DFT results

mBEEF run on Be6S5O (P31m, no. 157), (0001) plane strained biaxially by -0.8% finished: strain energy = 1.546 meV atom⁻¹, average in-plane normal stress (+ tensile, − compressive) = -2.270 GPa
PET-OMat-S (machine-learned potential) run on Cu4Ni2Sn3Sb3 (R32, no. 155), ε_biax = +3% in the (11-20) plane, all other strains zero finished: strain energy = 18.84 meV atom⁻¹, average in-plane normal stress (+ tensile, − compressive) = 4.938 GPa
rVV10 run on β-indium monoselenide, under uniaxial strain of +0.5% in the [11-20] direction finished: strain energy = 0.112 meV atom⁻¹, uniaxial stress σ (positive in tension) = 0.241 GPa
r2SCAN run on InAl2N3 (P-3m1), +1.6% uniaxial strain along [11-20], other dimensions held finished: strain energy = 3.447 meV atom⁻¹, uniaxial stress σ (positive in tension) = 7.345 GPa
MACE-MPA-0 (machine-learned potential) run on Sc4Co (I4/m, no. 87), (100) plane strained biaxially by +1% finished: strain energy = 0.846 meV atom⁻¹, average in-plane normal stress (+ tensile, − compressive) = 0.656 GPa
PBEsol run on HgMg3Se3Te (P3m1, no. 156), (11-20) plane strained biaxially by -1.2% finished: strain energy = 1.368 meV atom⁻¹, average in-plane normal stress (+ tensile, − compressive) = -0.628 GPa
LDA run on TlInZnSiTe4 (I222), +1% uniaxial strain along [100] finished: strain energy = 0.476 meV atom⁻¹, uniaxial stress σ (positive in tension) = 0.609 GPa
r2SCAN+D3(BJ) run on TiPtSSe3 (Pm, no. 6), ε_biax = +1.5% in the (100) plane, all other strains zero finished: strain energy = 4.939 meV atom⁻¹, average in-plane normal stress (+ tensile, − compressive) = 2.446 GPa
HSE06 run on corundum V2O3 (R-3c), -3% biaxial strain in the (10-10) plane, other dimensions held (remark: doubtful) finished: strain energy = 31.57 meV atom⁻¹, average in-plane normal stress (+ tensile, − compressive) = -17.72 GPa
PBEsol run on Hg2GeSiAs4 (I-4, no. 82), under uniaxial strain of +2% in the [001] direction finished: strain energy = 1.508 meV atom⁻¹, uniaxial stress σ (positive in tension) = 1.010 GPa
r2SCAN run on NaBrF2 (P63/mmc, no. 194), under uniaxial strain of -0.5% in the [0001] direction finished: strain energy = 0.080 meV atom⁻¹, uniaxial stress σ (positive in tension) = -0.281 GPa
MACE-MPA-0 (machine-learned potential) run on ilmenite-type calcium tin oxide, under uniaxial strain of -2% in the [11-20] direction finished: strain energy = 2.709 meV atom⁻¹, uniaxial stress σ (positive in tension) = -3.068 GPa
r2SCAN run on InGaB2N4 (Amm2), +3.6% uniaxial strain along [010] finished: strain energy = 10.37 meV atom⁻¹, uniaxial stress σ (positive in tension) = 9.281 GPa
PBEsol run on rock-salt strontium sulphide, under uniaxial strain of -0.8% in the [111] direction finished: strain energy = 0.370 meV atom⁻¹, uniaxial stress σ (positive in tension) = -0.533 GPa
SCAN run on lonsdaleite silicon, (11-20) plane strained biaxially by -1% finished: strain energy = 2.974 meV atom⁻¹, average in-plane normal stress (+ tensile, − compressive) = -2.386 GPa
PET-OMat-S (machine-learned potential) run on DyIrSi3 (I4mm, no. 107), under uniaxial strain of -1% in the [100] direction finished: strain energy = 0.656 meV atom⁻¹, uniaxial stress σ (positive in tension) = -1.124 GPa
LDA run on α-SnS (Pnma), -2.25% uniaxial strain along [010] (remark: doubtful: it relaxed to a cell whose proportions differ from the given one's by over 8%) finished: strain energy = 2.578 meV atom⁻¹, uniaxial stress σ (positive in tension) = -1.552 GPa
r2SCAN+rVV10 run on rock-salt InN (Fm-3m), +1% uniaxial strain along [111] finished: strain energy = 1.166 meV atom⁻¹, uniaxial stress σ (positive in tension) = 3.212 GPa
r2SCAN+SOC run on Ag3AuSe2 (R32, no. 155), under uniaxial strain of -1% in the [11-20] direction finished: strain energy = 0.155 meV atom⁻¹, uniaxial stress σ (positive in tension) = -0.221 GPa
rVV10 run on ordered Ga0.875Al0.125S (P3m1, no. 156), under uniaxial strain of -0.5% in the [11-20] direction finished: strain energy = 0.173 meV atom⁻¹, uniaxial stress σ (positive in tension) = -0.496 GPa
mBEEF run on silicon dioxide (Cc, no. 9), (010) plane strained biaxially by +0.8% finished: strain energy = 0.221 meV atom⁻¹, average in-plane normal stress (+ tensile, − compressive) = 0.786 GPa
PBEsol run on barium orthogermanate (I4/mmm, no. 139), under uniaxial strain of +2% in the [001] direction finished: strain energy = 2.331 meV atom⁻¹, uniaxial stress σ (positive in tension) = 2.446 GPa
mBEEF run on ordered AlP0.5As0.5 (Pmc21, no. 26), under uniaxial strain of +1% in the [100] direction finished: strain energy = 0.911 meV atom⁻¹, uniaxial stress σ (positive in tension) = 1.318 GPa
r2SCAN+rVV10 run on clausthalite (lead(II) selenide), under +2.25% shear between [110] and [001] finished: strain energy = 0.819 meV atom⁻¹, shear stress τ = 0.403 GPa
Tersoff (force field) run on Ge (P43212), +1.5% biaxial strain in the (001) plane finished: strain energy = 3.248 meV atom⁻¹, average in-plane normal stress (+ tensile, − compressive) = 1.576 GPa
vdW-DF-C09 run on NaCuHgSnSe4 (I-4, no. 82), (110) plane strained biaxially by +1.2% finished: strain energy = 1.625 meV atom⁻¹, average in-plane normal stress (+ tensile, − compressive) = 0.799 GPa
PET-OMat-S (machine-learned potential) run on Rb4Li2BiSb (Amm2, no. 38), ε = +3% along [001], all other strain components zero finished: strain energy = 2.053 meV atom⁻¹, uniaxial stress σ (positive in tension) = 0.517 GPa
PET-OMAD-S (machine-learned potential) run on CdCN2 (R-3m), +3.6% shear strain between [11-20] and [1-100] finished: strain energy = 1.477 meV atom⁻¹, shear stress τ = 1.003 GPa
rVV10 run on silicon ditelluride (Ibam, no. 72), (001) plane strained biaxially by -0.75% finished: strain energy = 0.372 meV atom⁻¹, average in-plane normal stress (+ tensile, − compressive) = -0.249 GPa
PET-OMAD-S (machine-learned potential) run on Cu3Sn (P63/mmc, no. 194), (0001) plane strained biaxially by +1% finished: strain energy = 1.192 meV atom⁻¹, average in-plane normal stress (+ tensile, − compressive) = 1.335 GPa
mBEEF run on ScRhAu2 (P4/mmm, no. 123), under uniaxial strain of -3% in the [110] direction (remark: doubtful) finished: strain energy = 9.381 meV atom⁻¹
MACE-MPA-0+D3(BJ) (machine-learned potential) run on α-PbO2-type SnO2 (Pbcn), +5.4% shear strain between [010] and [100] finished: strain energy = 12.24 meV atom⁻¹, shear stress τ = 6.016 GPa